## SrWF6 [P312]
PBEsol+U results
bulk modulus: 27 GPa

## Ru4FeMnZr2 [I4/mmm, no. 139]
DFT-HSE06 results
density of states within about 0.2 eV of the Fermi level: 0.405 states/eV per atom
spin polarisation near the Fermi level: 50.75 %
largest spin moment on one atom: 4.104 μB